Calculated properties

CaTi2Ta4N10 (Cm) was studied in r2SCAN, where its ρ_calc equals 8.08 g/cc and its cohesive energy Ec equals 6.75 eV per atom.